Simulation summary

PtNiCu6 (space group P4/mmm) / BLYP / DOS within ~0.2 eV of E_F 0.486 states/eV per atom
ScIn3B3 (space group R3m), +4.5% biaxial strain in the (0001) plane / r²SCAN / DOS within ~0.2 eV of E_F 0.341 states/eV per atom
Fe3GaC (space group Pm-3m) / GGA-PBEsol / DOS within ~0.2 eV of E_F 0.876 states/eV per atom / spin polarization ratio near the Fermi energy -56.93 % / arithmetic mean of the Voigt and Reuss shear moduli 105.5 GPa / VRH-averaged elastic modulus E 277.5 GPa / elastic tensor component C44 71.33 GPa / max. atomic spin moment m_s 1.102 μ_B
NdFeNi4 (space group P-6m2), -3.6% uniaxial strain along [0001] / GGA-PBEsol / DOS within ~0.2 eV of E_F 2.302 states/eV per atom / spin polarization ratio near the Fermi energy 35.02 % / max. atomic spin moment m_s 2.853 μ_B / E_strain -5.877 meV per atom / axial stress under uniaxial loading (tensile positive) -8.346 GPa
Ga2Al2N3P (space group Cm) / GGA-PBE / DOS within ~0.2 eV of E_F 0.027 states/eV per atom
ZrTi3Si3Ge (space group Pm), -1.5% biaxial strain in the (001) plane / GGA-PBE / DOS within ~0.2 eV of E_F 0.316 states/eV per atom / E_strain 6.003 meV per atom / ⟨σ_∥⟩ (tension positive) -3.957 GPa
RuCoNi (space group P2_1/m), +1.5% biaxial strain in the (100) plane / vdW-DF2 / DOS within ~0.2 eV of E_F 1.439 states/eV per atom / spin polarization ratio near the Fermi energy -15.69 % / max. atomic spin moment m_s 1.188 μ_B
CoFe (space group P-6m2) / r²SCAN / DOS within ~0.2 eV of E_F 1.669 states/eV per atom / mean magnitude of the group velocity on the Fermi surface 2.624 10⁵ m/s / arithmetic mean of the Voigt and Reuss shear moduli 154.3 GPa / VRH-averaged elastic modulus E 396.5 GPa / elastic tensor component C11 547.0 GPa / elastic tensor component C12 194.9 GPa